First-principles data

| Formula | Symmetry | Functional | Remark | top zone-centre optical mode [cm-1] |
|---|---|---|---|---|
| TiTa2W2Mo4 | C2/m | EAM (force field) | without LO-TO splitting | 271 |
| La4AuAg2Ga | R-3m | DFT (PBEsol) | without LO-TO splitting | 124 |
| In5GaAs2Sb4 | C2 | DFT (PBEsol) | without LO-TO splitting | 214 |
| Zr2Ta3C5 | I4/mmm | DFT (PBEsol) | without LO-TO splitting | 650 |
| MnAu3 | I4/mmm | PET-OMat-S (machine-learned potential) | without LO-TO splitting | 156 |
| Ba8ZnGa2 | C2/m | DFT (r2SCAN) | without LO-TO splitting | 109 |
| HfCuGeSi | P4/nmm | SevenNet-0 (machine-learned potential) | without LO-TO splitting | 266 |
| Ca4YIn5 | P4/mmm | DFT (PBEsol) | without LO-TO splitting | 185 |
| Nb2Rh3Zn | P4/mmm | DFT (PBEsol) | without LO-TO splitting | 233 |
| VNi | P4/mmm | MEAM (force field) | without LO-TO splitting | 410 |
| RbVCl6 | C2/m | PET-OMat-S (machine-learned potential) | doubtful: it relaxed to a cell whose proportions differ from the given one's by over 8%; without LO-TO splitting | 341 |
| TiV2C2 | Immm | DFT (PBEsol) | without LO-TO splitting | 709 |